Calculations on a (10-10)-cut slab of MgIn5 (approximately 10 Å in thickness, {11-20}-oriented in the parent hexagonal frame, aluminum in place of the outermost indium) with DFT (PBE) (remark: doubtful) yield a density of states within about 0.2 eV of the Fermi energy of 0.392 states/eV per atom. With MACE-MPA-0 (machine-learned potential), we obtain for a C substitutional on N (site 6 of 6) in ordered Ga0.5Al0.5N [Pm] (1 out of 12) a substitution energy E_sub of 2.56 eV.